{"compound": "monoclinic Na4B5C5", "space_group": "Cm", "method": "PBEsol", "logarithmic mean energy of the phonons that couple [meV]": 54.4, "London penetration depth without defects [nm]": 75, "coherence length without defects [nm]": 10, "spread of the superconducting gap over the Fermi surface [%]": 170, "product of λ and the phonons' mean square energy [meV²]": 4723}
{"compound": "hexagonal BaGe3", "space_group": "P63/mmc", "method": "PBEsol", "logarithmic mean energy of the phonons that couple [meV]": 8.6, "London penetration depth without defects [nm]": 48, "coherence length without defects [nm]": 140, "spread of the superconducting gap over the Fermi surface [%]": 60, "product of λ and the phonons' mean square energy [meV²]": 116}
{"compound": "hexagonal Ti2VAl5B16", "space_group": "P6/mmm", "method": "r2SCAN", "logarithmic mean energy of the phonons that couple [meV]": 47.0, "London penetration depth without defects in r2SCAN [nm]": 49, "coherence length without defects in r2SCAN [nm]": 3353, "product of λ and the phonons' mean square energy in r2SCAN [meV²]": 1155}
{"compound": "hexagonal KLiC12", "space_group": "P6/mmm", "system": "spin-orbit: if heavy", "method": "r2SCAN", "logarithmic mean energy of the phonons that couple [meV]": 53.1, "London penetration depth without defects in r2SCAN, with any correction for spin-orbit coupling [nm]": 47, "coherence length without defects in r2SCAN, with any correction for spin-orbit coupling [nm]": 115, "spread of the superconducting gap over the Fermi surface in r2SCAN, with any correction for spin-orbit coupling [%]": 58, "product of λ and the phonons' mean square energy in r2SCAN, with any correction for spin-orbit coupling [meV²]": 6198}